{"compound": "WMoS₂Te₂", "space_group": "Cm, no. 8", "method": "DFT-LDA", "electron effective mass [electron masses]": 0.54}
{"compound": "NaY₂CuS₄", "space_group": "Cmcm, no. 63", "method": "GGA-PBEsol", "electron effective mass [electron masses]": 0.78}
{"compound": "Hg3Mg3Se4S2", "space_group": "Cm", "method": "GGA-PBEsol", "electron effective mass [electron masses]": 0.06}
{"compound": "InGaSe2", "space_group": "R3m", "system": "sheet, 4 layers", "method": "DFT-LDA", "electron effective mass [electron masses]": 0.14}
{"compound": "Hf₂ZrS₄Se₂", "space_group": "C2/m, no. 12", "method": "r2SCAN meta-GGA", "remark": "doubtful", "electron effective mass [electron masses]": 0.61}
{"compound": "Mg₂Cd₃ZnO₆", "space_group": "C2/m, no. 12", "method": "revPBE", "electron effective mass [electron masses]": 0.17}
{"compound": "Al4GeO8", "space_group": "C2/m", "method": "GGA-PBE", "electron effective mass [electron masses]": 0.41}
{"compound": "lanthanum scandium oxide", "space_group": "R-3c, no. 167", "method": "LAK", "electron effective mass [electron masses]": 1.23}